{"compound": "monoclinic Ag4FeF8", "space_group": "C2/m", "method": "r²SCAN+U", "EFG tensor eigenvalue V_zz for Fe [×10²¹ V/m²]": 3.55, "η of the EFG at Fe": 0.11}
{"compound": "monoclinic GdPuBr6", "space_group": "C2", "method": "r²SCAN+rVV10", "EFG tensor eigenvalue V_zz for Gd [×10²¹ V/m²]": 2.46, "η of the EFG at Gd": 0.13, "Gd NQCC (absolute value) [MHz]": 75.4, "Gd NQR frequency ν_NQR (highest line) [MHz]": 37.8}